titanium tin oxide Ti₂SnO₆ (#60), (311) facet / r²SCAN+U+rVV10 / IP 7.06 eV
holmium scandium oxide Ho₃ScO₆ (#148), (213̄4) facet / r2SCAN (remark: 4f levels left out) / IP 4.98 eV
Zn2SeS (R3m), (11-20) surface / r2SCAN / IP 6.07 eV
SrMg₃GeN₄ (#8), (010) facet / r2SCAN / IP 3.85 eV
Ca(N3)2 (Fddd), (011) surface / r2SCAN / IP 6.62 eV
indium fluoride InF₃ (#167), (112̄3) facet / r2SCAN / IP 8.98 eV
zinc indium tin phosphide ZnIn₂SnP₄ (#121), (102) facet / r2SCAN / IP 5.37 eV
Li₂B₂S₅ (#63), (111) facet / r²SCAN+rVV10 / IP 5.80 eV
α-AlF₃, (011̄2) facet / r2SCAN / IP 10.03 eV
SiAs4Se8 (F-43m), (100) surface / r²SCAN+rVV10 / IP 5.20 eV
Cd5Se4S (P3m1), (11-20) surface / r²SCAN+rVV10 / IP 6.08 eV
chalcopyrite CdGeAs2 (I-42d), (110) surface / r²SCAN+rVV10 / IP 5.25 eV
strontium gold antimonide Sr₂AuSb (#225), (111) facet / r²SCAN+rVV10 / IP 3.01 eV
calcium phosphide CaP₂ (#33), (100) facet / r2SCAN / IP 3.73 eV
copper technetium iodide Cu₂TcI₆ (#14), (011) facet / r2SCAN / IP 5.78 eV
Y2Si2O7 (P21/m), (001) surface / r2SCAN / IP 7.52 eV